According to r²SCAN, half-Heusler LiMgBi in F-43m has a V/N of 25.8 Å3/atom.
At the r²SCAN level, NaAuS2 in P4/mbm shows a V/N of 21.6 Å3/atom.